Computed values

1. MoPt2 (space group Immm): r2SCAN, for the best-conducting or the mean polarisation Epl of the lowest plasmon mode (best-conducting or average polarization) 12.70 eV